Simulation summary

At the DFT (r2SCAN) level, orthorhombic AgMnTiS4 (Imma, no. 74) (+1.5% equibiaxial strain in (001)) shows a lattice constant a of 7.178 Å, a b-axis lattice constant of 7.295 Å, a c lattice constant of 10.52 Å, a density ρ of 4.087 g cm⁻³, an average nearest-neighbor distance of 2.430 Å and a shortest Mn nearest-neighbour distance of 2.417 Å.